[MS0] chalcopyrite magnesium germanium phosphide: ΔHf = -0.4 eV atom⁻¹
[DFT-r2SCAN] PbSi₃C₃Sn [Pm, no. 6]: lowest Γ-point phonon frequency excluding acoustic modes (imaginary reported as negative) = 71.48 cm^-1
[SevenNet-l3i5 (machine-learned potential)] Mg₃BAsO₃ [P6₃/mmc, no. 194] (remark: without LO-TO splitting): highest-frequency Γ mode without LO–TO splitting = 1254 cm^-1
[DFT-PBEsol] SnZnNb₄C₂ [P6̄m2, no. 187]: incompressibility = 173 GPa